First-principles data

With r²SCAN, we obtain for the bcc Mo Σ5 (310)[001] symmetrical tilt grain boundary containing F (at interstitial sites, 1.27 atoms nm⁻² of solute) a minimum F-Mo distance of 2.15 Å, a QTAIM (Bader) atomic charge of the F solute of -0.82 e and an expansion normal to the boundary relative to the clean boundary of 0.07 Å.